DFT results

| Formula | Case | Theory | Remark | Lowest segregation energy relative to an interstitial site in bulk Al3Sc (negative = favored) [eV] |
|---|---|---|---|---|
| Al3Sc(111)/WC-type TaN(0001) CSL heterointerface (N-terminated TaN) with interstitial B | one solute per 0.87 nm² of interface, lattice-matched at 1:4 surface cells with a 0° twist, mismatch strain of -1.6% and -1.6% taken up by TaN | RPBE | not checked against measurements; an idealized interface, with no sites tried inside the TaN | -0.03 |